According to BEEF-vdW, Cu2InSeS2 in Cc has a D(E) averaged from about 0.4 eV below to about 0.4 eV above EF of 0.489 states/eV per atom.
At the HSE level, the Pb_Al defect in ordered Hf0.5Ti0.5Al2 in F-43m (1 in 32) shows a D(E) averaged from about 0.4 eV below to about 0.4 eV above EF of 0.319 states/eV per atom.
At the r²SCAN level, the Mo_Mn defect (site 1 of 2) in WMn2 in P63/mmc (1 in 24) shows a D(E) averaged from about 0.4 eV below to about 0.4 eV above EF of 1.226 states/eV per atom.
At the GGA-PBEsol level, V substituting for Ta in Ta2RhC in R-3m (1 in 14) shows a D(E) averaged from about 0.4 eV below to about 0.4 eV above EF of 0.569 states/eV per atom.
At the optB86b-vdW level, Y6CSe3S2 in C2/m shows a D(E) averaged from about 0.4 eV below to about 0.4 eV above EF of 0.362 states/eV per atom.
At the r²SCAN level, Ca4AlSn3 in C2/c shows a D(E) averaged from about 0.4 eV below to about 0.4 eV above EF of 0.237 states/eV per atom.
At the r2SCAN+rVV10 level, the Zn_Ga defect (next to 8 Ga and 4 Mn) in Mn2Ga3 in P4/m (1 in 18) shows a D(E) averaged from about 0.4 eV below to about 0.4 eV above EF of 0.427 states/eV per atom, a spin polarisation near the Fermi level of -18.27 %, a cell spin magnetic moment of 36.83 μB and a maximum atom-resolved spin moment of 3.309 μB.
At the optB88-vdW level, Zr substituting for Hf (10-fold site) in Hf2PtGa2 in C2/m (1 in 12) shows a D(E) averaged from about 0.4 eV below to about 0.4 eV above EF of 0.607 states/eV per atom.
According to HSE12, the Co_Ti defect (15-fold site) in pentatitanium trisilicide in P63/mcm (1 in 20) has a D(E) averaged from about 0.4 eV below to about 0.4 eV above EF of 0.372 states/eV per atom.
According to r2SCAN+D3(BJ), the Cl_Te defect (site 2 of 2) in Pt2S2SeTe in P3m1 (1 in 6) has a D(E) averaged from about 0.4 eV below to about 0.4 eV above EF of 0.247 states/eV per atom.
At the r2SCAN+D3(BJ)-ATM+SOC level, B substituting for C in Ta4GaAlC2 in P-6m2 (1 in 8) shows a D(E) averaged from about 0.4 eV below to about 0.4 eV above EF of 0.306 states/eV per atom.
At the r²SCAN level, Ti substituting for Sc (next to 6 Cl) in Sc7BCl12 in R-3 (1 in 14) (remark: doubtful: the cells may be in different spin or electronic states, so their differences needn't come from the stated change) shows a D(E) averaged from about 0.4 eV below to about 0.4 eV above EF of 0.356 states/eV per atom, a spin polarisation near the Fermi level of -6.02 % and a cell spin magnetic moment of 1.713 μB.
At the r²SCAN level, the Mo_Cr defect in Cr2Mn3Al in P4/mmm (1 in 8) shows a D(E) averaged from about 0.4 eV below to about 0.4 eV above EF of 0.638 states/eV per atom.
At the r2SCAN+SOC level, Hf6PtIn2 in P-62m shows a D(E) averaged from about 0.4 eV below to about 0.4 eV above EF of 0.837 states/eV per atom.
At the r²SCAN level, the Mn_Cr defect in CrRhPtPd in P4mm (1 in 8) shows a D(E) averaged from about 0.4 eV below to about 0.4 eV above EF of 0.812 states/eV per atom, a spin polarisation near the Fermi level of 0.61 %, a cell spin magnetic moment of 0.533 μB and a maximum atom-resolved spin moment of 3.648 μB.
At the TASK level, ScCoC2 in P4/nmm shows a D(E) averaged from about 0.4 eV below to about 0.4 eV above EF of 0.180 states/eV per atom.